Computed values

Within DFT-PBEsol, Pd3Pb2Se2 (R-3m, no. 166) is found to have a line resistivity at 8 nm linewidth and 300 K (square cross-section) of 132.9 uOhm cm.

Ba2OI2 (P42/m) was studied in DFT (r2SCAN), where its net magnetization equals 0.00 μ_B/atom.

Within r²SCAN, from the Fermi surface, YRhGe2 (Immm, no. 71) is found to have an average plasma frequency ω_p of 3.21 eV.

Within r²SCAN+rVV10, Tl2HfSnSe4 (C2/c, no. 15) is found to have an averaged effective mass of the heavier carrier type (electron or hole) of 0.35 m_e.

Within r²SCAN+rVV10 with independent particles and HSE06's gap, at long wavelengths, antimony telluride iodide (P3m1, no. 156) is found to have a long-wavelength birefringence in the independent-particle approximation of 0.327 and an independent-particle refractive index in the long-wavelength limit of 3.72.

Within r²SCAN+rVV10, potassium tetraiodopalladate(II) (P4/mmm, no. 123) is found to have a static dielectric constant of 5.6.

Ho2Si2O7 (P21/c) (temperature: 300) was studied in Boltzmann equation in PET-OMat, on a structure that the potential relaxed and DFT didn't, where its isotropic average of the lattice thermal conductivity κ_l at 300 K from MLP-based BTE calculations equals 2.61 W/m·K, its κ_L along the highest-κ_L direction (BTE, MLIP, 300 K) equals 3.25 W/m·K, its MLIP-BTE phonon thermal conductivity at 300 K, minimised over all directions equals 2.08 W/m·K, its ratio of κ_L along the most conductive direction to that along the least conductive at 300 K (Boltzmann transport, ML interatomic potential) equals 1.56, its mean phonon thermal conductivity κ_ph at 300 K for isotopically pure material (Boltzmann transport, machine-learned force field) equals 2.62 W/m·K and its mean relative phonon linewidth at 300 K (BTE, machine-learning potential) equals 2.0 %.

Cs6Te2ClF (Fm-3m, no. 225) was studied in the Bethe-Salpeter equation (on r²SCAN's bands), where its BSE binding energy of the lowest singlet exciton equals 0.346 eV, its E(first bright exciton) − E(S_1) equals 0.000 meV, its total oscillator strength density of the lowest-lying bright exciton equals 2.05 per nm³ and its first bright exciton's oscillator strength in its most strongly absorbed polarisation equals 2.1 per nm³.